Calculated properties

clean W(110) vs. a-Si3N4, σ(NH2) = 4.3 nm⁻², σ(NH) = 4.3 nm⁻², initial uptake of Mo(CO)6 after the inhibitor aniline (100 Pa; a layer with a one-molecule gap in each cell wherever it stays), P_prec = 10 Pa
functional: transition-state theory on rev-vdW-DF2//r2SCAN+rVV10 (no better than guessing on published processes)
remark: this method missed its lab check on sticking probabilities; first steps on ideal surfaces, not a film's selectivity; one patch of a glass that a learned potential made; the slab has a lower form; this approach missed its lab check on selectivity; uptake on W(110) may be too high
log10 of the uptake rate ratio of W(110) to Si3N4 at 150 °C: 13.2
log10 of the uptake rate ratio of W(110) to Si3N4 at 250 °C: 11.5
log10 of the uptake rate ratio of W(110) to Si3N4 at 350 °C: 10.3